Simulation summary

orthorhombic In3 Rh4 Ta1 (space group Pmmn, orthorhombic)
functional: DFT (PBEsol)
bulk elastic modulus: 192 GPa

orthorhombic Mn1 O16 Ti7 (space group Pmm2, orthorhombic)
functional: DFT (r2SCAN)
shear modulus μ: 65 GPa
E: 176 GPa

rhombohedral Hf3 N6 Si2 (space group R3̄m, rhombohedral)
functional: DFT (r2SCAN)
formation energy from the elements: -1.48 eV per atom

Bi12CuIn19O48 (space group P-1)
functional: HSEsol
theoretical minimum direct band gap: 2.00 eV
theoretical band gap including spin-orbit coupling: 1.90 eV
crystal density: 8.04 g/cm3
energy above the convex hull of competing phases: 115 meV/atom

monoclinic Al1 Na4 Se3 (space group C2/m, monoclinic)
functional: r²SCAN+rVV10
magnetic moment per atom: 0.00 Bohr magnetons per atom

LiSr6La2V3O16 (space group Cm)
functional: r²SCAN+U
magnetic moment per atom: 0.00 Bohr magnetons per atom

triclinic Hf1 Sb5 Se12 (space group P1̄, triclinic)
functional: r²SCAN+rVV10
bulk elastic modulus: 20 GPa

monoclinic Cs2 Pd1 Se2 (space group P2₁/m, monoclinic)
functional: r²SCAN+rVV10
formation energy from the elements: -0.99 eV per atom

orthorhombic Se1 Si1 Sr4 Te1 (space group I2₁2₁2₁, orthorhombic)
functional: r²SCAN+rVV10
bulk elastic modulus: 34 GPa

orthorhombic C2 N1 Re1 Ta1 W1 (space group Amm2, orthorhombic)
functional: DFT (r2SCAN)
shear modulus μ: 272 GPa
E: 665 GPa

InGaS2 (space group Pmn21)
functional: DFT (r2SCAN)
theoretical minimum direct band gap: 2.37 eV

orthorhombic Nb1 Rh1 (space group Pmma, orthorhombic)
functional: DFT (r2SCAN)
theoretical E_gap: 0.00 eV
observed: Nb1 Rh1 (L1_0, P4/mmm): band gap = 0 eV (a metal, no gap)